[DD-r2SCAN] 3C-SiC (space group F-43m), native C interstitial, lowest formation energy configuration for each q (remark: not checked against measurements): ΔV_rel (q = +1, EF = EV) = 11.8 Å³, Ω_rel for q = +1 with EF at the conduction-band minimum = 11.5 Å³, min. slope of formation energy vs. (001) biaxial tensile strain across orientational variants of the defect, q = +1, EF = VBM = -377 meV/%, upper bound over defect orientations of the formation energy change per unit tensile biaxial strain in the (001) plane, charge +1, Fermi level at VBM = -112 meV/%, strain sensitivity of the defect formation energy under [110] uniaxial tensile stress, signed minimum over orientations (q = +1, Fermi level at VBM) = -200 meV/%, max. dE_f/dε over orientations (uniaxial stress ∥ [110], tensile ε > 0, q = +1, EF = E_VBM) = -59 meV/%
[rev-vdW-DF2] Ti(C₂H₅)F₃* decomposition to TiF₃* + C₂H₅* on an Al-terminated γ-TiAl(110) slab (remark: this method missed its lab check): activation energy from the adsorbed reactant = 0.99 eV
[PBE0-D3(BJ)//ωB97X-D3(BJ)] gaseous RuCl(OH)⁺, quartet, cation of: chloro(hydroxo)ruthenium: electronic energy difference (sextet minus quartet) = 0.26 eV
[RPBE//rev-vdW-DF2] SiFI* → SiI* + F* on the Si-terminated NiSi₂(111) surface (remark: only an estimate, as no saddle converged): activation energy from the adsorbed reactant = 0.62 eV
[PBE0-D3(BJ)] gaseous MoI4: molecular dipole moment = 0.00 D, HOMO eigenvalue = -6.75 eV, calculated E_LUMO − E_HOMO = 3.10 eV, zero-point energy (ZPE) = 7.2 kJ/mol, entropy S°(T) at T = 298 K = 429 J/(mol K)
[B2GP-PLYP-D3(BJ)//ωB97X-D3(BJ)] the gas-phase dissociative electron attachment e⁻ + LaI2 → LaI + I⁻ (remark: not checked against measurements; a ground state's spin is unsure): 0 K thermochemical limit for the reaction = 1.06 eV
[ωB97X-D3(BJ)] gaseous NiCl2(py)⁻, doublet, anion of: dichloro(pyridine)nickel: zero-point energy correction = 2.531 eV
[transition-state theory on r2SCAN+rVV10 (no better than guessing on published processes)] bare Mo(110) versus amorphous SiO2 with 4.1 OH per nm², initial uptake of bis(tert-butylimido)bis(dimethylamido)molybdenum after the inhibitor ethanol (100 Pa; a full layer wherever it stays), precursor at 10 Pa (remark: this method missed its lab check on sticking probabilities; first steps on ideal surfaces, not a film's selectivity; one patch of a glass that a learned potential made; the limits are for a further step that takes 1 s or no time; the slab has a lower form; this approach missed its lab check on selectivity; uptake on Mo(110) is rough; uptake on SiO2 may be too high): lower bound on the uptake rate on Mo(110) relative to that on SiO₂ at 150 °C, as log10 = -37.4, lower bound on the uptake rate on Mo(110) relative to that on SiO₂ at 250 °C, as log10 = -32.4, lower bound on the uptake rate on Mo(110) relative to that on SiO₂ at 350 °C, as log10 = -29.1, upper estimate of log10 of the uptake rate on Mo(110) relative to SiO₂ at 150 °C = -21.0, upper estimate of log10 of the uptake rate on Mo(110) relative to SiO₂ at 250 °C = -19.0, upper estimate of log10 of the uptake rate on Mo(110) relative to SiO₂ at 350 °C = -17.5
[DFT (PBEsol)] rhombohedral Be₁₇Hf₂ (space group R-3m), crystal structure from r2SCAN: ballistic conductance per unit area across the (0001) plane = 0.404 ×10¹⁵ S/m², ballistic conductance per unit area across the (10-10) plane = 0.412 ×10¹⁵ S/m², ballistic conductance per unit area across the (11-20) plane = 0.403 ×10¹⁵ S/m², ballistic conductance per unit area across the (10-11) plane = 0.412 ×10¹⁵ S/m²
[HSE06 on r2SCAN geometries] amorphous oxide with a metal composition of In:Ga:Zn = 3:1:1, O atom (neighbours In at 2.03 Å (which has 4 O), In at 2.08 Å (4 O), In at 2.16 Å (6 O); 3.47 Å from the defect) at an O vacancy (charge +1; the missing O was bonded to 3 In and 1 Ga; nearest metals Ga at 1.7 Å, In at 2.2 Å, In at 2.5 Å, In at 2.9 Å and In at 3.4 Å) (remark: not checked against measurements; a learned potential made the glass; this form is never the stable one in HSE06): ¹⁷O Fermi contact term = -53.4 MHz, principal ¹⁷O HFCC (smallest in magnitude) = -41.1 MHz, intermediate-magnitude principal component of the oxygen-17 hyperfine interaction = -41.5 MHz, largest-magnitude principal value of the ¹⁷O hyperfine tensor = -77.6 MHz
[detailed balance with unit sticking on RPBE//rev-vdW-DF2] Al(CH₃)₂Cl* on Al-terminated θ-CuAl₂(001) (remark: the same calculation in rev-vdW-DF2 missed its lab check on binding energies): base-10 logarithm of the desorption rate constant in s⁻¹ at 200 °C = 11.8, base-10 logarithm of the desorption rate constant in s⁻¹ at 300 °C = 12.7, base-10 logarithm of the desorption rate constant in s⁻¹ at 400 °C = 13.2
[r2SCAN+rVV10] bare Ru(0001) slab, surface Ru atom (bonded to 9 Ru, and to Cl and Hf of the adsorbate; level with the adsorbate-free surface's top heavy atom) beside reacted HfCp2Cl2 (split into C10H10ClHf (on Ru) and Cl (on Ru)), at a coverage of 0.99/nm² (remark: other products may be lower): shortest Ru-Ru bond distance = 2.60 Å, maximum bond distance r_max(Ru–Ru) = 2.75 Å, Ru(surface)-Cl(adsorbate) bond distance = 2.46 Å, Ru(surface)-Hf(adsorbate) bond distance = 3.25 Å
[DFT (r2SCAN)] hexagonal GaN (space group P6₃mc), As_N at the ESF on the (0001) plane, charge state 0 (remark: not checked against measurements): E_seg at the site nearest the fault plane, negative for binding = -0.091 eV, segregation energy at the lowest-energy site near the fault (negative = bound) = -0.104 eV, change in fault energy per 1% of sites, estimated for a dilute random solid solution = -3.9 mJ/m²
[r2SCAN+rVV10] 2-atom W cluster on W(110), with half a layer of O in threefold hollows (2×1), lowest-energy motif found, surface reactions not excluded (remark: this method missed its lab check; it reacts with the surface, and a lower structure may well be missing): −E_form per atom of the adsorbed cluster, relative to isolated adatoms (positive = stable) = 0.84 eV, energy per atom relative to the bulk metal = 1.69 eV, E_bind per atom, free-atom reference (positive = stable) = 6.66 eV
[r2SCAN on r2SCAN+rVV10 geometries] hydrogenated amorphous SiC with 42 atomic percent hydrogen (simulated as Si₄₀C₄₄H₆₀), reaction Si-CH3 + HCl → Si-Cl + CH4 of one molecule with one Si-CH3 bond, at one 1.88 Å bond picked for a low transition state and as typical, with the attacked Si bonded to 4 C, and the leaving C to 3 H and 1 Si at angles of 106°, 108° and 120° to the bond (remark: barely checked against measurements; the glass is a bond-switching model; probably about 0.2 eV too low, to judge by coupled cluster on molecules; a higher saddle may lie on the way): transition-state energy relative to the gas-phase molecule and pristine glass = 1.48 eV, ETS − E(lowest state of the molecule beside the bond) = 0.90 eV
[r2SCAN+rVV10] clean TiN(100) surface, Mo atom (bonded to 6 C) of intact adsorbed Mo(CO)6, at a coverage of 0.86/nm²: min. Mo-C bond distance = 1.97 Å, longest Mo–C bond = 2.24 Å, height above the topmost non-hydrogen atom of the adsorbate-free surface = 3.5 Å
[optB88-vdW//rev-vdW-DF2] Cl transfer from Al(N(CH₃)₂)2Cl* to the Al/Sc-terminated Al₃Sc(111) surface to give Al(N(CH₃)₂)2* and Cl* (remark: the same calculation in rev-vdW-DF2 missed its lab check): activation energy from the adsorbed reactant = 0.49 eV, ETS − E(gas-phase reactant) = -1.73 eV
[r2SCAN+rVV10] (010) face of orthorhombic NiSi (Pnma, b shortest), initially bare, with fluorine adsorbed at an areal density of 0.9 atoms nm⁻², periodic surface cell, 1.13 nm² in area (remark: a rebuilt layer, which a real surface needn't reach; the starting surface has a lower form): mean net atomic charge (Bader) before modification, surface Si that gains 1 added F neighbours = 0.30 e, mean net atomic charge (Bader) after modification, surface Si with 1 added F neighbors = 1.06 e, mean interatomic distance, prior to modification, along the Si–Ni back bonds that stay intact, for surface Si binding 1 added F = 2.386 Å, mean bond distance from surface Si carrying 1 added F to its back-bonded Ni neighbours, intact bonds, after modification = 2.372 Å
[RPBE] silicon adatom on the silicon-terminated (10-12) face of C40-phase TaSi₂, ideal bulk truncation, energetically most favorable termination (remark: the same calculation in r2SCAN missed its lab check on pure metals' adatoms; uses lower magnetic states in which it wasn't relaxed; this ideal face wouldn't be stable in equilibrium): migration barrier along [010] = 0.82 eV, migration energy in the [010] direction referenced to the lowest metastable state on the path = 0.41 eV, migration barrier across [010] = 1.02 eV, ETS − E(lowest metastable state) on the migration path across [010] = 0.63 eV
[DFT (PBEsol)] Si, Pd interstitial, in the lowest-lying minimum on its diffusion path (remark: the same calculation in r2SCAN missed its lab check): elastic dipole P at charge 0, with Pij = P δij (positive for expansion of the host) = 4.2 eV
[RPBE//rev-vdW-DF2] the reaction CHNH* → CH* + NH* on Ir(111) (remark: not checked against measurements): ΔEr (each adsorbed species calculated separately) = -0.49 eV
[PBE0-D3(BJ) on r2SCAN+rVV10 geometries] amorphous organosilica (SiCOH) with a quarter of its siloxane linkages replaced by Si-CH₂-Si (represented by Si₃₂C₁₆O₄₈H₃₂), reaction Si-C + H2O → Si-OH + H-C of one molecule with one Si-C bond, at a typical Si–C linkage of 1.87 Å, target Si bonded to 2 O and 2 C, leaving C to 2 H and 2 Si, with Si–C–X angles of 108°, 108° and 120° (remark: the same calculation in r2SCAN+rVV10 missed its lab check on reaction energies; the glass is a bond-switching model): reaction energy relative to the gas-phase molecule and the pristine glass (negative = exothermic) = -0.15 eV
[DLPNO-CCSD(T)/CBS//B3LYP-D4 plus ωB97M-V/SMD solvation] Ge-Si bond breaking by OH⁻(aq) in SiGe modeled as a GeH₂(SiH₃)-SiH₃ cluster, 3 additional explicit water molecules, 1 M etchant, direct pathway without adduct formation (remark: this method missed its lab check; no saddle was found, so a constrained structure stands in for it): free energy of TS1 with respect to the isolated reactants at 25 °C (Ge–O bond forming, Ge–Si bond breaking, hydrogen transfer) = 127.1 kJ/mol
[ωB97M-V/SMD//B3LYP-D4 with no outer waters] aqueous [Ru(C6H15NO3)(H2O)3]³⁺, octahedral, doublet, ligand bound by 2 alcohol OH and 1 amine N, protonated at alcohol O and coordinated alcohol O ×2; ligand, in any protonation state: triethanolamine: lowest Wiberg bond order from Ru to the ligand's alcohol OH = 0.42, highest Wiberg bond order from Ru to the ligand's alcohol OH = 0.44, Ru–N(amine) Wiberg bond index = 0.47, minimum ruthenium–water Wiberg bond index = 0.28, max Wiberg BO for Ru–aqua bonds = 0.40